According to DFT (PBEsol), the (10-10) surface of CsInI2 (P-3m1) (17.9 Å film) has an ionisation energy of 5.2 eV.

According to rSCAN, the Cu1 Ge1 Li2 (110) surface (F-43m) (8.5 Å slab) has a density of states N(E) averaged over approximately EF ± 0.2 eV of 0.373 states/eV per atom.

According to vdW-DF-cx, the B3 N1 P2 (100) surface (Imm2) (6.0 Å slab) has a computed band gap of 0.9 eV.

At the WC level, Si replacing Ga (SiGa) in Ga4 Ti2 Y1 (I4/mmm) (25% Si-doped) shows a density of states N(E) averaged over approximately EF ± 0.4 eV of 0.699 states/eV per atom.

At the DFT (PBEsol) level, ordered In₀.₈Al₀.₂Sb (R3m) shows a ΔHf of -0.1 eV per atom.

According to MACE-MPA-0+D3(BJ) (machine-learned potential), ordered Ga₀.₂Al₀.₈Sb (Imm2) has an atomic volume of 29 A^3/atom.

According to DFT (PBE), Al replacing Si (AlSi) in C1 Ge3 Si4 (P-43m) (1 of 16 replaced) has an energy of substitution of 0.0 eV.

According to DFT (PBE), ordered Ga₀.₇₅In₀.₂₅N (Pmc2₁) has a theoretical density of 6.191 g/cm3, an average nearest-neighbor distance ⟨dNN⟩ of 1.991 Å, a lattice parameter along the a axis of 3.296 Å, a unit-cell parameter b of 11.50 Å, a lattice constant c of 5.381 Å and a mean separation ⟨d⟩ between indium and its 4 closest neighbors of 2.158 Å.

According to DFT (PBE), the (110) surface of Li2IrGa (F-43m) (8.4 Å film) (remark: doubtful: it includes the strain energy of another functional's geometry) has a γ_surf of 1.1 J/m2.

At the optB88-vdW level, Al substituting for Ti in 1T-TiS2 (P-3m1) (1 in 9) shows a density of states N(E) averaged over approximately EF ± 0.4 eV of 0.184 states/eV per atom.

According to WC, P1 Pb1 Se1 Y1 (P4/mmm) has a density of states N(E) averaged over approximately EF ± 0.2 eV of 0.044 states/eV per atom.

According to SevenNet-0 (machine-learned potential), a neutral Ti antisite on the Co site (TiCo) in Co4 Cr1 Ti1 (F-43m) (24-atom host supercell, chemical potentials taken from the elemental phases) has an energy of formation of -0.3 eV.